Computed values

## ZnRh2Ti [#123]
DFT-r2SCAN results
phonon-limited resistivity at 300 K: 18.4 μΩ cm

## CuCo2Si2 [#127]
DFT-PBEsol results
phonon-limited resistivity at 300 K: 13.5 μΩ cm

## AlWNb [#107]
DFT-PBEsol results
phonon-limited resistivity at 300 K: 34.1 μΩ cm

## Ni2HfB2 [#139]
DFT-PBEsol results
phonon-limited resistivity at 300 K: 12.9 μΩ cm

## CuRhYSi2 [#119]
DFT-r2SCAN results
phonon-limited resistivity at 300 K: 23.3 μΩ cm

## InV5 [#65], with the lattice vectors of V5Al
DFT-r2SCAN results
phonon-limited resistivity at 300 K: 46.1 μΩ cm

## VWTaC3 [#146]
DFT-PBEsol results
phonon-limited resistivity at 300 K: 42.3 μΩ cm

## RhIr [#59]
DFT-PBEsol results
phonon-limited resistivity at 300 K: 5.9 μΩ cm

## Au2LiSi [#225]
DFT-PBEsol results
phonon-limited resistivity at 300 K: 19.2 μΩ cm

## LaMg4Ba [#216]
DFT-r2SCAN results
phonon-limited resistivity at 300 K: 59.0 μΩ cm

## Zn3Cu [Pmmm]
DFT-PBEsol results
phonon-limited resistivity at 300 K: 5.3 μΩ cm

## ZnSrBa2 [#99]
DFT-PBEsol results
phonon-limited resistivity at 300 K: 67.9 μΩ cm

## Ti2SiSn [I-4m2]
DFT-r2SCAN results
phonon-limited resistivity at 300 K: 43.2 μΩ cm

## AlInNbHf [#99]
DFT-r2SCAN results
phonon-limited resistivity at 300 K: 18.9 μΩ cm

## orthorhombic tungsten diphosphide, under +6.75% shear between [010] and [100]
DFT-PBEsol results
phonon-limited resistivity at 300 K: 38.4 μΩ cm

## CuRh2V [#40]
DFT-r2SCAN results
phonon-limited resistivity at 300 K: 52.0 μΩ cm

## HfSc2Zn [#123]
DFT-r2SCAN results
phonon-limited resistivity at 300 K: 84.7 μΩ cm

## barium monosilicide [#62]
DFT-PBEsol results
remark: doubtful
phonon-limited resistivity at 300 K: 67.4 μΩ cm

## CuNb2 [#129]
DFT-r2SCAN results
phonon-limited resistivity at 300 K: 26.0 μΩ cm

## Ir6WZr [#123], with the lattice vectors of TaWIr6
DFT-r2SCAN results
phonon-limited resistivity at 300 K: 8.2 μΩ cm

## Ir2RuW [#63]
DFT-PBEsol results
phonon-limited resistivity at 300 K: 11.2 μΩ cm

## Ni2RhTa [#123]
DFT-PBEsol results
phonon-limited resistivity at 300 K: 10.1 μΩ cm

## Al5AgPd4 [#123]
DFT-r2SCAN results
phonon-limited resistivity at 300 K: 8.8 μΩ cm

## VZr5C6 [#164], with the lattice vectors of Ta5VC6
DFT-r2SCAN results
phonon-limited resistivity at 300 K: 53.3 μΩ cm

## Pt2YCa [#225]
DFT-PBEsol results
phonon-limited resistivity at 300 K: 6.5 μΩ cm

## ZrSc2CdO [#123], with the lattice vectors of MgSc2ZrO
DFT-PBEsol results
phonon-limited resistivity at 300 K: 26.2 μΩ cm

## SrAl2SiSn [#156]
DFT-r2SCAN results
remark: doubtful
phonon-limited resistivity at 300 K: 89.8 μΩ cm

## copper dialuminide [#11]
DFT-PBEsol results
phonon-limited resistivity at 300 K: 6.3 μΩ cm
experiment: CuAl2 (I4/mcm): resistivity 6 μΩ cm

## AuNb [#67]
DFT-PBEsol results
phonon-limited resistivity at 300 K: 13.1 μΩ cm

## TaZr3C4 [#65]
DFT-PBEsol results
phonon-limited resistivity at 300 K: 15.3 μΩ cm

## AuV2C [#160]
DFT-PBEsol results
phonon-limited resistivity at 300 K: 20.8 μΩ cm

## Mo4SnGeC2 [P-6m2], on the lattice of Mo4AlGeC2
DFT-PBEsol results
phonon-limited resistivity at 300 K: 35.6 μΩ cm